DFT results

We ran RPBE on rescaled r2SCAN geometries on a suspended 1.36 nm diameter [110]-oriented nanowire of ScAl (Pm-3m) (36 atoms per repeat, as Al18Sc18) (remark: not checked against measurements) and found that its energy ΔE above the bulk crystalline phase (T = 0 K) is 0.497 eV per atom and its excess energy normalized by the nominal surface area at 0 K is 1.38 J/m².
We ran r2SCAN meta-GGA on a tellurium atom occupying an oxygen lattice site in alpha-Al2O3 (R-3c) (net spin 1 μB at charge +1 and 0 μB at charge 0) (remark: such barriers missed their lab check, and real ones can be far lower) and found that its classical electron capture barrier at charge +1 from the configuration coordinate diagram is 1.48 eV, its activation barrier for capture of an electron at charge +1, Marcus model is 1.59 eV, its classical barrier for hole capture at charge state 0 (configuration-coordinate diagram) is 0.81 eV and its hole capture barrier from Marcus theory (initial charge state 0) is 0.57 eV.
We ran r2SCAN with half a core hole on an O atom (neighbours Ga at 1.89 Å (which has 5 O), Ga at 1.89 Å (5 O), Zn at 1.98 Å (4 O)) in amorphous InGaZnO_x (In/Ga/Zn molar ratio 1/2/1) (defect-free, quenched sample 8, 1 eV broadening, energy scale calibrated to ZnO's measured peak) (remark: such values missed their lab check; a learned potential made the glass) and found that its O K-edge XANES onset energy at σ = 0.25 Mb is 532.64 eV, its centroid energy of the O K-edge absorption spectrum between 528 and 548 eV is 538.85 eV, its location of the 1st of 2 maxima in the O K-edge absorption cross-section is 535.5 eV and its position of the 2nd of 2 oxygen K-edge absorption peaks is 539.2 eV.
We ran HSE06+D3(BJ) on interstitially incorporated H close to where an amorphous SiO2 film meets a single layer of MoS2 (0.4 Å into the monolayer MoS2 from interface 1, bonded to 1 O at charge +1, bonded to 1 S at charge -1, Fermi level at the VBM of monolayer MoS2, against H2 molecules) (remark: one site in one model; includes a wider rearrangement of the stack; its depth differs with its charge; not checked against measurements) and found that its E^f (q = +1) is -0.32 eV.
When the second transition state in the aqueous oxidation of the Si-H bond of SiH2(CH3)-H (a cluster model of hydrogen-rich SiC or SiCO) by peracetic acid (3 further explicit waters, etchant at 1 mol/L, multistep oxidation; at this point: H-O forms, Si-H breaks, O-O breaks and H transfer) is calculated with ωB97M-V/SMD//B3LYP-D4, the Si-H Wiberg bond order (bond to the leaving group) is 0.66, the intrinsic atomic orbital partial charge on the central silicon atom is 0.98 e and the IAO charge on the leaving H is -0.16 e.
We ran PBEsol ΔSCF on r2SCAN+rVV10 geometries on a surface O atom (bonded to N of the adsorbate; 2.7 Å above the adsorbate-free surface's top heavy atom) beside reacted NF3 (split into NO (with O from the slab, on La and O) and 3 × F (on La)) on bare hexagonal La2O3(0001) (coverage 0.83 per nm²) (remark: its lab check passed, but had no case like this; other products may be lower; a little less sure, as it converged slowly) and found that its O 1s core-level binding energy (CLBE, from the surface's pre-adsorption vacuum level, aligned to one measured peak) is 537.39 eV.
We ran HSE06 hybrid DFT on Sn-for-Ga substitution near the interface of a-SiO2 capping a-InGaZnO4 (model 2) (4.8 Å into the amorphous InGaZnO4 from interface 1, at a site bonded to 5 O) (remark: one site in one model; shallow levels aren't counted) and found that its Fermi-level-independent charge state in the band gap of amorphous InGaZnO4 is 1 e.
We ran r2SCAN ΔSCF on r2SCAN+rVV10 geometries on an O atom (bonded to C and Ti, and to Mo of the surface; one of 2 alike) of intact adsorbed Ti(OiPr)4 on bare Mo(110) surface (coverage 0.65 per nm²) (remark: its lab check passed, but had no case like this) and found that its O 1s binding energy (referenced to the Fermi level, calibrated to one measured line) is 531.68 eV.
We ran HSE06-D3//r2SCAN+rVV10 on acetylacetone (enol) adsorbed on bare rutile GeO2(110) (coverage 0.93 per nm², intact) (remark: depends on the slab's thickness; at best metastable, as a reacted form is lower in r2SCAN+rVV10) and found that its adsorption energy (negative if bound) is -1.75 eV.
When aqueous HF/H3O⁺ cleavage of the Ge–Ge bond in GeH(OH)2–GeH3, a cluster model for germanium (3 further explicit waters, etchant at 1 mol/L, its parts already together, an alternative to the lowest path found, associative path) is calculated with ωB97M-V/C-PCM//B3LYP-D4 (remark: this method missed its lab check; ωB97M-V's barriers for Ge and SiGe are far above those from measured etch rates), the activation free energy at 25 °C (largest rise from the reactants or any earlier minimum) is 181.2 kJ/mol.
When the elementary step CHOH* → CH* + OH* over Si/Ti-terminated C54-TiSi2(131) with lattice axes ordered a < b < c is calculated with rev-vdW-DF2, the C-O bond length in the transition state (breaking bond) is 1.79 Å, the modulus of the imaginary harmonic frequency of the transition structure on a rigid slab is 469 cm⁻¹, the net adsorbate charge at the transition state from Bader analysis is -1.40 e and the ΔE_ZPE‡ for the forward reaction is -0.06 eV.
When W_Hf near the interface of monolayer WSe2 capped with amorphous HfO2 (2.7 Å into the amorphous HfO2 from interface 1, at a site bonded to 7 O) is calculated with HSE06+D3(BJ) (remark: one site in one model; this method missed its lab check), the Fermi-contact term A_iso for W-183, atom of highest spin density, q = -1 is -139.6 MHz.
We ran B3LYP-D4/C-PCM on the third transition state in the aqueous cleavage of the Si-Ge bond of SiH(GeH3)2-GeH3 (a cluster model of SiGe) by OH⁻ with N(CH3)4⁺ (3 further explicit waters, etchant at 1 mol/L, its parts already together, associative path; at this point: H transfer) and found that its Si–Ge distance to the leaving group is 4.150 Å and its magnitude of the imaginary frequency ν‡ is 1384 cm⁻¹.
We ran r2SCAN on r2SCAN+rVV10 geometries on an F atom (bonded to 2 Cu of the surface; F-surface Cu 2.05 to 2.10 Å; one of 2 alike) of reacted SF6 (split into F3S (with no bond to the surface) and 3 × F (on Cu)) on bare Cu(100) surface (coverage 0.99 per nm²) (remark: other products may be lower) and found that its Bader charge on F in the ground state is -0.70 e, its final-state Bader charge of F, including the core-hole charge is -0.06 e and its increase in the adsorbate's Bader electron population with the core hole (an overestimate of the charge transfer) is 0.39.
We ran r2SCAN meta-GGA on Al diffusion along the Σ9 (221)[1-10] symmetric tilt grain boundary in fcc Ir (remark: this method missed its lab check) and found that its migration energy of the Al–vacancy pair on Ir sites along [1-10] is 1.57 eV, its migration energy of the Al–vacancy pair on Ir sites along [11-4] is 1.84 eV, its activation energy for migration of the Al interstitial or interstitialcy along [1-10] is 1.01 eV and its activation energy for migration of the Al interstitial or interstitialcy along [11-4] is 3.34 eV.
When acetylacetone (enol) adsorbed on amorphous Si3N4 with 4.3 F and 4.3 NH per nm² (coverage 0.86 per nm², intact) is calculated with r2SCAN+rVV10 (remark: one small patch, and a learned potential made the glass; the surface is metastable, as it has a lower form), the shortest H···O hydrogen-bond distance (surface N-H donor) is 2.15 Å.